DFT results

rev-vdW-DF2 gives spinel LiTi2O4 (space group Fd-3m) (remark: the same as without the splitting, since it is a metal in rev-vdW-DF2) a highest Γ-point phonon frequency including LO-TO splitting of 625 cm⁻¹.
r²SCAN+rVV10 gives tetragonal BiOI (space group P4/nmm) a highest Γ-point phonon frequency including LO-TO splitting of 498 cm⁻¹.
RPBE gives mcconnellite (CuCrO2) a highest Γ-point phonon frequency including LO-TO splitting of 672 cm⁻¹.
B3LYP gives anatase (TiO2) a highest Γ-point phonon frequency including LO-TO splitting of 862 cm⁻¹.